Computed values

trigonal Sc2TaNbN4 (P3m1) by PBE => density of states within about 0.4 eV of the Fermi level 0.123 states/eV per atom
monoclinic Ti6CN5 (P2/m), +1.5% uniaxial strain along [010] by r2SCAN (remark: doubtful: the average over energy may be far from the value at the Fermi level itself, and can even change the other way) => density of states within about 0.4 eV of the Fermi level 0.387 states/eV per atom
orthorhombic InBiO4 (Cmcm) by PBE (remark: doubtful) => density of states within about 0.4 eV of the Fermi level 0.114 states/eV per atom
tetragonal La3FeAl2O9 (P4/mmm) by r2SCAN => density of states within about 0.4 eV of the Fermi level 0.169 states/eV per atom, spin polarisation near the Fermi level -55.67 %
monoclinic Ti2CrN3 (C2/m) by PBE => density of states within about 0.4 eV of the Fermi level 0.445 states/eV per atom, spin polarisation near the Fermi level -4.30 %, largest spin moment on one atom 2.240 μB
monoclinic ordered TiSi0.5Ge1.5 (C2) by WC => density of states within about 0.4 eV of the Fermi level 0.367 states/eV per atom
orthorhombic Sn2WMoS8 (Pmm2), -4.5% biaxial strain in the (100) plane by rev-vdW-DF2 => density of states within about 0.4 eV of the Fermi level 0.346 states/eV per atom
trigonal MoSTe (P3m1), +1% biaxial strain in the (0001) plane by PBE+rVV10L => density of states within about 0.4 eV of the Fermi level 0.119 states/eV per atom
monoclinic Pt5Pd2NiSi8 (Pm), +2.4% uniaxial strain along [010], other dimensions held by PBEsol => density of states within about 0.4 eV of the Fermi level 0.282 states/eV per atom
tetragonal Hf3Nb2O10 (I4/mmm), +2.4% biaxial strain in the (001) plane by r2SCAN (remark: doubtful: the average over energy may be far from the value at the Fermi level itself, and can even change the other way) => density of states within about 0.4 eV of the Fermi level 0.512 states/eV per atom
hexagonal Mg2Ni (P6_222), at 15 GPa by PBE => density of states within about 0.4 eV of the Fermi level 0.440 states/eV per atom
orthorhombic NbMoReWS8 (Pmm2), +1% biaxial strain in the (010) plane by PBE+D3(BJ) => density of states within about 0.4 eV of the Fermi level 0.352 states/eV per atom, energy relative to the unstrained cell 2.188 meV/atom, mean in-plane stress, positive in tension 2.267 GPa
monoclinic Sn3CdSe4 (C2/m) by vdW-DF-C09 => density of states within about 0.4 eV of the Fermi level 0.086 states/eV per atom
tetragonal InAuO (P-42m), at 6 GPa by PBE+D4 => density of states within about 0.4 eV of the Fermi level 0.218 states/eV per atom
trigonal WTaSe2Te2 (P3m1) by rev-vdW-DF2 => density of states within about 0.4 eV of the Fermi level 0.424 states/eV per atom
hexagonal Ti3Al3C5 (P6_3/mmc) by SCAN => density of states within about 0.4 eV of the Fermi level 0.121 states/eV per atom
rhombohedral Sb16Te3 (R-3m), +3% biaxial strain in the (0001) plane, other dimensions held by LDA => density of states within about 0.4 eV of the Fermi level 0.201 states/eV per atom
WMnZn (Ama2) by r2SCAN => density of states within about 0.4 eV of the Fermi level 0.852 states/eV per atom
tetragonal HfNbSi2O8 (I-4) by PBEsol (remark: doubtful) => density of states within about 0.4 eV of the Fermi level 0.238 states/eV per atom
orthorhombic Ta2NbMoSe8 (Imm2), +1.2% biaxial strain in the (010) plane by r2SCAN+rVV10 (remark: doubtful) => density of states within about 0.4 eV of the Fermi level 0.554 states/eV per atom
rhombohedral Nb2Si4C5 (R-3m) by rVV10 => density of states within about 0.4 eV of the Fermi level 0.217 states/eV per atom
rhombohedral Co4NiSi10 (R-3m) by LDA => density of states within about 0.4 eV of the Fermi level 0.301 states/eV per atom
trigonal Nb3Mo3C2N4 (P-3m1) by r2SCAN+D3(BJ)-ATM => density of states within about 0.4 eV of the Fermi level 0.433 states/eV per atom
Ti2TaWAl8 (Imm2), +0.75% uniaxial strain along [100] by PBEsol => density of states within about 0.4 eV of the Fermi level 0.502 states/eV per atom, energy relative to the unstrained cell 0.414 meV/atom, uniaxial stress, positive in tension 1.137 GPa
Hf2Ti5N7 (Immm) by PBE => density of states within about 0.4 eV of the Fermi level 0.387 states/eV per atom
trigonal In3Al3N4As2 (P3m1), -0.75% biaxial strain in the (0001) plane by r2SCAN => density of states within about 0.4 eV of the Fermi level 0.057 states/eV per atom, energy relative to the unstrained cell 1.501 meV/atom, mean in-plane stress, positive in tension -1.683 GPa
cubic Co2Si (Fm-3m), spins alternating (111) planes by PBE (remark: doubtful) => density of states within about 0.4 eV of the Fermi level 1.284 states/eV per atom
hexagonal Nb5N6 (P6_3/mcm) by rev-vdW-DF2 (remark: doubtful) => density of states within about 0.4 eV of the Fermi level 0.292 states/eV per atom
orthorhombic CaTi2O4 (Cmcm), +1.6% uniaxial strain along [010] by r2SCAN => density of states within about 0.4 eV of the Fermi level 0.403 states/eV per atom
Ni7Al2Sn2 (P-6m2) by LDA => density of states within about 0.4 eV of the Fermi level 0.557 states/eV per atom
monoclinic AuAg2Cu2In7 (P2), at 2 GPa by LDA => density of states within about 0.4 eV of the Fermi level 0.356 states/eV per atom
trigonal W2Re2SeTe7 (P3m1) by LDA => density of states within about 0.4 eV of the Fermi level 0.458 states/eV per atom